At the r2SCAN + Landauer transport level, Zn substituting for Ru at the Σ3 (112)[1-10] symmetric tilt grain boundary in CsCl-type RuAl (4.59 solute atoms per nm²) (remark: this method missed its lab check on pure metals' clean boundaries; the solute changed the boundary's structure; may not be converged) shows an added area-specific resistance vs. the undoped boundary of 1.01 fΩ m², an areal resistance of 1.67 fΩ m², an electron reflection coefficient R (mean) of 69.5 % and a Landauer conductance per unit area of 0.4166 ×10¹⁵ S/m².